{"compound": "Cr2OSeI2", "space_group": "Pmm2", "method": "r2SCAN+rVV10", "ΔH_f [eV/atom]": -0.97}